Ti(CH3C(CH3)O) adsorbed on Si-terminated C54-TiSi2(111) was studied in rev-vdW-DF2, where its adsorbate C–O bond length equals 1.38 Å. Within ωB97X-D3(BJ), gaseous SiHF2Br⁻ (doublet, anion of: bromodifluorosilane) is found to have a Br–Si–H angle of 92 degrees, a F–Si–F interatomic angle of 97 degrees, a minimum F-Si-H angle of 98 degrees and a largest angle subtended at Si by F and H of 106 degrees.